DFT results

Task: estimate the mTASK result for LiTlMoF6 [P312].
Answer: magnetic moment 0.22 Bohr magnetons per atom